Simulation summary

We ran r2SCAN+D3(BJ)-ATM on BaPtCu [P-6m2] and found that its density of states within about 0.4 eV of the Fermi level is 0.400 states/eV per atom.
We ran TM on Co2Ni2InSb [P-6m2, hexagonal] (remark: not the ground state) and found that its density of states within about 0.4 eV of the Fermi level is 0.718 states/eV per atom, its spin polarisation near the Fermi level is -39.64 % and its largest spin moment on one atom is 1.306 μB.